First-principles data

gas-phase dissociative electron attachment e⁻ + Ni(CO)3(SMe2) → Ni(CO)2(SMe2)⁻ + CO by r²SCAN-D4//ωB97X-D3(BJ) (remark: not checked against measurements; the double hybrid and the other functionals disagree) -> thermochemical onset at 0 K 0.87 eV
BaSnO3 in its perovskite form, (110) film at -2% biaxial strain, space group Imma, pseudocubic axes a ≤ b, single domain at 0 K and fixed strain by LDA (remark: not checked against measurements; functionals give different space groups) -> static relative permittivity ε_r (lowest principal value) 16.6, intermediate principal component of the diagonalized static dielectric tensor 18.2, largest principal static dielectric constant 18.5
ZnInGaO4 [R3m], vacancy on O's site, ordered model, (1 Ga + 3 In)-coordinated O site, neutral, averaged over directions by r²SCAN + T-matrix and Boltzmann transport (remark: this method missed its lab check; the real, disordered material conducts heat much less well; a lower structure may have been missed; this charge state may not be the stable one) -> threshold defect concentration (10% decrease in lattice thermal conductivity κ_lat, 300 K) 1.9e+19 cm^-3, threshold defect concentration (50% decrease in lattice thermal conductivity κ_lat, 300 K) 4.5e+20 cm^-3
diamond cubic Si [Fd-3m], interstitial Re, charge 0, spin 1/2, about D2 symmetry, nucleus: Si with 4 Si at 2.35 to 2.36 Å, 4.5 Å from the atom with the most spin, mean of 4 alike, the lower in isotropic coupling's size of 2 such by HSE06 (remark: sensitive to the k-mesh; the isotropic part lacks core polarization) -> A_iso(²⁹Si) -11.9 MHz, A_dip(²⁹Si) (A∥ = A_iso + 2A_dip) -0.48 MHz
amorphous ternary oxide containing indium and gallium in a mole ratio of 3 to 1, In atom (with a share of the trapped electrons; neighbours O at 2.10, 2.14 and 2.19 Å; nearest metal Ga at 2.64 Å; 2.02 Å from the defect) at an O vacancy (charge 0; the missing O was bonded to 1 In and 2 Ga; nearest metals Ga at 2.0 Å, In at 2.0 Å, Ga at 2.7 Å, Ga at 3.2 Å and In at 3.5 Å) by LAK on r²SCAN geometries (remark: such values missed their lab check, which had only other elements; a learned potential made the glass) -> ¹¹⁵In quadrupolar coupling constant C_Q -402 MHz, η_Q 0.20
an adatom of Cu on free-standing monolayer 1T-PtSe2 by dielectric-dependent range-separated hybrid r²SCAN (remark: such values missed their lab check) -> donor level (0/1+) above E_v 1.24 eV, donor level (0/1+) below E_c 1.24 eV, vacuum-aligned ε(+1/0) -5.21 eV, acceptor level (1-/0) above E_v 1.84 eV, acceptor level (1-/0) below E_c 0.64 eV, vacuum-aligned ε(0/-1) -4.60 eV
SiO2(101) surface (α-cristobalite) bearing 4.9 OH/nm² as single silanols, reaction O-AlEt2* + H2O + H2O → O-AlEt(OH)* + C2H6 + H2O (co-reactant's ligand exchange; following O-H* + AlEt3 → O-AlEt2* + C2H6; the grafted Al is bonded to one O and one OH of the surface), 1.63 nm² supercell by transition-state theory on RPBE//r²SCAN+rVV10 (remark: r2SCAN+rVV10 missed its lab check on barriers) -> common logarithm of the rate constant in s⁻¹ for the adsorbed reactant to cross the barrier at 100 °C 4.3, common logarithm of the rate constant in s⁻¹ for the adsorbed reactant to cross the barrier at 200 °C 5.9, common logarithm of the rate constant in s⁻¹ for the adsorbed reactant to cross the barrier at 300 °C 7.0, common logarithm of the rate constant in s⁻¹ for the adsorbed reactant to cross the barrier at 400 °C 7.7
gaseous HfCl4(NHMe2), name: tetrachloro(dimethylamine)hafnium by binary-encounter-Bethe (BEB) theory on Hartree-Fock orbitals with an ωB97M-V threshold (remark: not checked against measurements; Hartree-Fock's electronic state may differ from DFT's) -> total ionisation cross section σ_ion for 12 eV electrons 0.283 Å², total ionisation cross section σ_ion for 15 eV electrons 2.39 Å², total ionisation cross section σ_ion for 20 eV electrons 7.87 Å², total ionisation cross section σ_ion for 30 eV electrons 15.5 Å², total ionisation cross section σ_ion for 50 eV electrons 21.7 Å², total ionisation cross section σ_ion for 70 eV electrons 23.1 Å²
PbTiO3 in its perovskite form, film orientation: (001), biaxial strain: -3%, SG: P4mm, axes: pseudocubic, a ≤ b by PBEsol on r²SCAN+rVV10 geometries (remark: not checked against measurements; functionals give different forms of the perovskite cell) -> avg. Pb Born effective charge (BEC, aa component) 3.73 e, bb component of the Born effective charge tensor averaged over Pb sites 3.73 e, mean lead Born dynamical charge along c 3.43 e, avg. Ti Born effective charge (BEC, aa component) 6.02 e, bb component of the Born effective charge tensor averaged over Ti sites 6.02 e, mean titanium Born dynamical charge along c 5.09 e
clean (0001) surface of ruthenium, tricarbonyl(1,3-cyclohexadiene)ruthenium adsorbed, surface cell area 1.01 nm² by rev-vdW-DF2//r²SCAN+rVV10 (remark: this method missed its lab check on desorption) -> non-dissociative adsorption energy (negative if bound) -3.58 eV
formation of [Al(C2O4)(H2O)4]⁺ from [Al(H2O)6]³⁺ and C2O4²⁻ in aqueous solution with release of 2 H2O, ligand, in any protonation state: oxalate by PBE0-D3(BJ)/SMD//B3LYP-D4 with no outer waters (remark: the same calculation in ωB97M-V/SMD missed its lab check; the method's mean absolute error on like measurements is 8.8 log units) -> log K for binding at 25 °C 23.5
Ca+Ge co-substituted rocksalt AlN (cation-site fractions: 8.33% Ca, 8.33% Ge), zero stress, one Al40Ca4Ge4N48 special quasirandom structure (SQS) by HSE06 on r²SCAN+rVV10 geometries (remark: the same calculation in r2SCAN+rVV10 missed its lab check) -> total energy relative to the wurtzite structure 354.5 meV per formula unit
hydroxylated monoclinic HfO2(-111), with 2.3 terminal OH and 2.3 bridging OH per nm², reaction (O)2HfCl2* + H2O → (O)2HfCl(OH)* + HCl (co-reactant's ligand exchange; following O-H* + HfCl4 → O-HfCl3* + HCl and then O-H* + O-HfCl3* → (O)2HfCl2* + HCl; the grafted Hf is bonded to two O of the surface), 1.31 nm² cell by r²SCAN+rVV10 (remark: the reference surface relaxed to a lower form; the saddle covers only part of the step) -> Bader charge of reacting Cl (TS) -0.71 e, Bader charge of reacting O (TS) -1.24 e, Bader charge of reacting H (TS) 0.63 e
Mo(110), with half a layer of O in threefold hollows (2×1), reacted MoOCl4 (split into Cl3MoO (on Mo and O) and Cl (on Mo)), coverage 0.89 per nm² by r²SCAN on r²SCAN+rVV10 geometries (remark: other products may be lower) -> work function with the adsorbate present 5.75 eV
gas-phase adduct of RhCl(CO)2 with CH4 preceding oxidative addition to form RhH(CH3)Cl(CO)2, spin multiplicity 1 by ωB97X-D3(BJ) -> entropy relative to the separated reactants at 298 K and 1 bar -133.8 J/(mol K), r(Rh–H) for the extra bond linking the two reactants 2.09 Å, Rh-H Mayer bond order (extra bond between the reactants) 0.13, Hirshfeld group charge Q of the atoms originating from the first reactant -0.10 e
V_O–N complex near the a-HfO2/a-InGaZn4O7 interface, in the amorphous InGaZn4O7, 1.8 Å away from interface 1 by r²SCAN (remark: one site in one model; one charge is only metastable; the glass itself may hold the carrier; includes a wider rearrangement of the stack; the same calculation in HSE06 missed its lab check) -> (+3/+2) charge transition level above the a-InGaZn4O7 VBM 1.39 eV
bilayer of WSSe (Se-W-S from the bottom) on MoSSe (S-Mo-Se from the bottom) in AbA BaB stacking, stacking notation starts at the bottom, capitals mark anions, common in-plane lattice imposed on the layers by rev-vdW-DF2 (remark: not checked against measurements) -> out-of-plane potential difference (top minus bottom, in vacuum) 59.5 mV, rigid-layer shear (C) mode frequency 19.0 cm-1, LB mode frequency (rigid-layer approximation) 31.2 cm-1
a-InGaZnO (In:Ga:Zn = 1:3:2), O atom (bonded to 1 Ga and 3 Zn; 2.98 Å from the defect) at an O vacancy holding two H (charge +2; as one H on metal and a hydroxyl; the missing O was bonded to 1 In, 1 Ga and 2 Zn; nearest metals Ga at 1.7 Å, Zn at 2.1 Å, Zn at 2.3 Å, In at 2.8 Å and Ga at 3.5 Å) by HSE06 on r²SCAN geometries (remark: such values missed their lab check; a learned potential made the glass) -> ¹⁷O NMR quadrupolar coupling parameter C_Q 2.93 MHz
Mo-doped polar orthorhombic (Pca2_1) ZrO2 with Mo on 6.25% of the cation sites and compensating vacancies on 3.12% of the cation sites, zero stress, one Zr29Mo2O64 special quasirandom structure (SQS) by LDA (remark: not checked against measurements) -> mean optical dielectric constant 5.73
atomic N adsorbed on 4H-SiC(0001), with one H on each top Si atom, adsorbate density 1.02 nm^-2 by r²SCAN+rVV10 (remark: not checked against measurements; at best metastable, as a reacted form is lower in r2SCAN+rVV10; a bond of the surface opens) -> adsorption energy, negative when adsorption is favourable -1.83 eV, adsorption energy with respect to 1/2 N2(g) 2.97 eV
aluminum oxide (Al2O3) [R-3c], cleavage on the (01-12) plane, corundum phase, O termination on both faces, interlayer spacing 1.35 Å at the cleavage plane by HSE06 on r²SCAN geometries (remark: not checked against measurements) -> relaxed cleavage energy (sum over both faces, 1×1 cell) 3.59 J/m^2
scandium monosilicide (ScSi) [Cmcm], Si-site vacancy by r²SCAN + dilute-defect thermodynamics with r²SCAN vibrations (remark: this method missed its lab check on diffusion in compounds) -> log₁₀ of the thermal-equilibrium defect concentration per lattice site at 400 °C at exact stoichiometry -15.2, log10 c_eq (per lattice site) at 400 °C, Sc-rich by 0.2 at.% -2.4, log10 c_eq (per lattice site) at 400 °C, Si-rich by 0.2 at.% -24.0
gas-phase dissociation AlPhCl⁻ → AlCl⁻ + Ph by ωB97M-V//ωB97X-D3(BJ) (remark: not checked against measurements) -> energy of dissociation at 0 K 3.60 eV
ordered Ge0.25Si0.75 [P-4m2], As dopant on a Ge site, ordered phase of the alloy by DD-RSH-CAM (remark: a less sure level; may be too deep; this method missed its lab check) -> donor level (0/1+) above E_v 0.72 eV, donor level (0/1+) below E_c 0.17 eV